Calculated properties

With optB88-vdW//rev-vdW-DF2, we obtain for the reaction Rh(MeCp)(chd)* + O* → Rh(chd)* + cyclo[C(CH3)(O)CHCHCHCH]* on Rh(100) (chd: 1,3-cyclohexadiene) (remark: the same calculation in rev-vdW-DF2 missed its lab check; an adsorbed state has a lower form, perhaps behind a barrier; the path may rise further; only an estimate, as no saddle converged) an activation energy E_a (reference: reactants adsorbed separately) of 0.37 eV.